DFT results

Task: estimate the DFT-PBEsol result for orthorhombic Ti3As4 [Pnma, #62].
Answer: formation energy per atom -0.69 eV atom⁻¹

Q: What does OFR2 give for NbZn2Al [P4/mmm]?
A: The formation energy per atom is -0.30 eV atom⁻¹.

Q: What does PBEsol+D3(BJ) give for tetragonal Cd3SSe2 [I-4m2, #119]?
A: The formation energy per atom is -0.54 eV atom⁻¹.

Task: estimate the SevenNet-0 (machine-learned potential) result for tetragonal CdZnO2 [I41/amd, #141].
Answer: formation energy per atom -1.16 eV atom⁻¹